First-principles data

r²SCAN with HSE06 band edges run on Ge2SiO6 [C2/c], missing oxygen atom, Wyck. 8f, x/a = 0.25, y/b = 0.05, z/c = 0.71 (remark: further charges may be stable) finished: transition level above valence band (+2/0) = 1.61 eV, transition level below conduction band (+2/0) = 4.30 eV
r²SCAN+rVV10 with HSE06 band edges run on 2H-MoSe2 [P63/mmc], interstitial Mo finished: transition level above valence band (+1/0) = 1.15 eV, transition level below conduction band (+1/0) = 0.24 eV, transition level above valence band (0/-1) = 1.19 eV, transition level below conduction band (0/-1) = 0.21 eV, transition level above valence band (-1/-2) = 1.36 eV, transition level below conduction band (-1/-2) = 0.03 eV